First-principles data

NiSn in P63/mmc was studied in LDA, where its density of states within about 0.2 eV of the Fermi energy equals 0.525 states/eV per atom and its average Fermi velocity equals 6.961 10⁵ m/s. Within HSE12s, the (110) surface of TiNi4Al5 in P4/mmm (8.0 Å film) is found to have a density of states within about 0.2 eV of the Fermi energy of 0.366 states/eV per atom. the Al1 Ba2 Pd6 Sb1(11-20) surface in No. 166 (6.8 Å thick layer) was studied in PBEsol (remark: doubtful: the cells may differ in a second way, such as a distortion that only some of them made, so their differences needn't come from the stated change), where its density of states within about 0.2 eV of the Fermi energy equals 0.448 states/eV per atom. the C1 Hf1 In1 Nb1(11-20) surface in No. 164 (6.4 Å thick layer) was studied in r2SCAN, where its density of states within about 0.2 eV of the Fermi energy equals 0.589 states/eV per atom. the Al1 Cu3 Pt4(100) surface in No. 12 (9.9 Å thick layer) was studied in HSE06, where its density of states within about 0.2 eV of the Fermi energy equals 0.257 states/eV per atom. the Ga1 Ir1 Zn1(10-10) surface in No. 189 (14.4 Å thick layer) was studied in PBEsol, where its density of states within about 0.2 eV of the Fermi energy equals 0.410 states/eV per atom. Within r2SCAN, Al5 Cu1 in No. 47 is found to have a density of states within about 0.2 eV of the Fermi energy of 0.336 states/eV per atom. Within LDA, the (100) surface of HfCu2Si2 in I4/mmm (7.4 Å film) is found to have a density of states within about 0.2 eV of the Fermi energy of 0.529 states/eV per atom. the Ir3 Sc2 Y1(110) surface in No. 123 (6.8 Å thick layer) was studied in r2SCAN (remark: doubtful), where its density of states within about 0.2 eV of the Fermi energy equals 0.557 states/eV per atom. Within r2SCAN, the Mo1 Pd3(100) surface in No. 139 (7.7 Å thick layer) is found to have a density of states within about 0.2 eV of the Fermi energy of 0.939 states/eV per atom. A film with its surfaces parallel to the (100) planes of Au1 Ta1 W1 (ca. 8 Å thick, outermost gold exchanged for silver) was studied in r2SCAN, where its density of states within about 0.2 eV of the Fermi energy equals 0.679 states/eV per atom. The (100) surface of TiFePt2 in I4/mmm (5.8 Å film) was studied in r2SCAN (remark: doubtful), where its density of states within about 0.2 eV of the Fermi energy equals 0.728 states/eV per atom, its degree of spin polarisation around EF equals -45.99 % and its largest local magnetic moment (spin contribution) equals 3.342 μ_B. Within HSE06, the Al3 Rh1 Sc3 Sn2(10-10) surface in No. 189 (6.0 Å thick layer) is found to have a density of states within about 0.2 eV of the Fermi energy of 0.441 states/eV per atom. Within PBEsol, Al4 Fe5 W1 in No. 123 (remark: doubtful: it relaxed to a cell whose proportions differ from the given one's by over 8%) is found to have a density of states within about 0.2 eV of the Fermi energy of 0.944 states/eV per atom, a degree of spin polarisation around EF of -50.91 % and a largest local magnetic moment (spin contribution) of 0.779 μ_B. The (0001) surface of Ti3W4 in R-3m (12.7 Å film) was studied in LDA, where its density of states within about 0.2 eV of the Fermi energy equals 0.988 states/eV per atom. A freestanding sheet of Hf1 Te6 Ti2 in No. 162 (1 monolayer) was studied in r2SCAN+D3(BJ) (remark: doubtful), where its density of states within about 0.2 eV of the Fermi energy equals 0.437 states/eV per atom.